First-principles data

CuAu2TiSe4 (Pm) was studied in r²SCAN+rVV10, where its net spin moment equals 0.00 μB per atom. ZnGe2P2 (P1) was studied in r²SCAN+rVV10, where its net spin moment equals 0.00 μB per atom. Within r²SCAN, SrMo2O7 (P-1) is found to have a net spin moment of 0.00 μB per atom. Within r²SCAN, Ta3C (P6_322) is found to have a net spin moment of 0.00 μB per atom. Within r²SCAN, Sc5C2 (R-3m) (remark: the magnetic order is undecided) is found to have a net spin moment of 0.00 μB per atom. Within r²SCAN, Fe9BeAl17 (I4mm) (remark: the magnetic order is undecided) is found to have a net spin moment of 0.17 μB per atom. Within r²SCAN, NiZn2Al (P6_3/mmc) is found to have a net spin moment of 0.00 μB per atom. Ba4MnTi3(BO3)8 (R-3c) was studied in r²SCAN+rVV10 (remark: the magnetic order is undecided), where its net spin moment equals 0.07 μB per atom. Within r²SCAN, LaY2H6 (P-62m) is found to have a net spin moment of 0.00 μB per atom. CoHf2Se6 (P-3m1) was studied in r²SCAN+rVV10, where its net spin moment equals 0.00 μB per atom. Within r²SCAN, GaTi2SiN5 (C222_1) is found to have a net spin moment of 0.00 μB per atom. Within r²SCAN, ZrCo2Ag (P3) (remark: the magnetic order is undecided) is found to have a net spin moment of 0.42 μB per atom.